DFT results

ordered MoS<sub>1.5</sub>Te<sub>0.5</sub> (P3m1, trigonal), +1.5% [0001] uniaxial strain, lateral dimensions fixed
functional: LDA
energy relative to the unstrained cell: 0.584 meV/atom
uniaxial stress, positive in tension: 0.768 GPa

ReSSe (P-6m2, hexagonal)
functional: PBE+D3(BJ)
elastic constant C33: 72.86 GPa
elastic constant C44: 25.91 GPa